Calculated properties

According to DFT (r2SCAN), SrNi₃O₄ [R3̄c] has a magnetic moment of 0.00 μB per atom.